| Formula | Space group | System | Functional | Result |
|---|---|---|---|---|
| tetragonal Ba2 H2 Se1 | No. 139 | +1% biaxial strain parallel to (100) | PBEsol | mean atomic volume 23.5 Å3/atom |
| rhombohedral Al1 C2 O6 Rb1 | No. 148 | - | HSE06 | calculated smallest direct gap 6.949 eV |